DFT results

- La5Bi4Te(010) [Immm]: r2SCAN (remark: on (010), O next to La, H to Bi and La) energy barrier for H2O dissociation from the molecularly adsorbed state (r²SCAN) 0.89 eV, ΔE‡_diss from H2O(g) (r²SCAN) 0.11 eV, H2O dissociation TS energy (r2SCAN) 0.114 eV
- Zr3TiN4 [R-3m], (01-18) surface: r2SCAN (remark: on (01−18), O next to Zr, H to N and Zr) energy barrier for H2O dissociation from the molecularly adsorbed state (r²SCAN) 0.16 eV, H2O dissociation TS energy (r2SCAN) -0.549 eV
- TaNbC2(10-14) [R-3m]: r2SCAN (remark: on (10−14), O next to Ta, H to C and Ta) energy barrier for H2O dissociation from the molecularly adsorbed state (r²SCAN) 0.58 eV, H2O dissociation TS energy (r2SCAN) -0.028 eV
- Ag4Ga(121) [I4/m]: r2SCAN (remark: on (121), O next to Ga, H to Ag) energy barrier for H2O dissociation from the molecularly adsorbed state (r²SCAN) 1.32 eV, ΔE‡_diss from H2O(g) (r²SCAN) 1.05 eV, dissociative chemisorption energy of H2O with fragments on neighbouring sites at the r²SCAN level 0.12 eV, H2O dissociation TS energy (r2SCAN) 1.049 eV
- Hf2TiN(0001) [P63/mmc]: r2SCAN (remark: on the Hf side of (0001), nearest to Hf) energy barrier for H2O dissociation from the molecularly adsorbed state (r²SCAN) 0.18 eV, H2O dissociation TS energy (r2SCAN) -0.702 eV
- TbCoGe(101) [Pnma]: r2SCAN (remark: on (101), O next to Tb, H to Co and Tb) energy barrier for H2O dissociation from the molecularly adsorbed state (r²SCAN) 0.08 eV
- Ta4Ru(11-20) [R-3m]: r2SCAN (remark: on (11−20), O next to Ta, H to Ru and Ta) energy barrier for H2O dissociation from the molecularly adsorbed state (r²SCAN) 0.25 eV, H2O dissociation TS energy (r2SCAN) -0.529 eV